Formula; Symmetry; System; measured; Method; Remark; Result
Ta5Mo3; P4/mmm; -; -; PBEsol; doubtful: it relaxed to a cell whose proportions differ from the given one's by over 8%; V/N 16.6 A^3/atom
CsYHgSe3; Cmcm; uniaxially strained by +1.5% along [010]; unstrained CsYHgSe3 (orthorhombic, Cmcm): optical gap 2.54 eV (single crystal, (001) face); evGW0@r²SCAN; -; calculated energy band gap 2.69 eV
ordered Ba2HgAs0.5P1.5; P1; 44% unlike-species pairs, P1 ordering; -; r2SCAN; -; V/N 31.5 A^3/atom
PdPt3Se8; R-3; -; -; HSE06; -; calculated energy band gap 0.00 eV
Ti2Ni3Cu3; R32; -; -; SCAN+rVV10; -; calculated energy band gap 0.00 eV
ordered GeS1.5Te0.5; -; isolated sheet; -; HSE06; doubtful; work function Φ 5.25 eV
In4Al3NSb6; R3m; -; -; r2SCAN; -; heat of formation -0.07 eV atom⁻¹
SnGe4C7; P3m1; -; -; HSE06; -; calculated energy band gap 0.00 eV
TiPt2Al; P4/mmm; -; -; optB88-vdW; -; V/N 15.1 A^3/atom
MnRu3Ga4; P4/mmm; on the lattice of MnFe3Ga4; -; PBEsol; -; "elastic constant C13 275.5 GPa; elastic constant C33 431.7 GPa; elastic constant C44 178.0 GPa; max. atomic spin moment ms 2.004 μB; ν (Hill average) 0.319; longitudinal sound velocity vl (polycrystalline) 6.735 km s⁻¹"
Ni7Pt2; P-31m; -; -; GAM; -; V/N 12.3 A^3/atom
La4SnSbTe2; P2/m; on the lattice of La4SnAsTe2; -; HSE06; -; calculated energy band gap 0.00 eV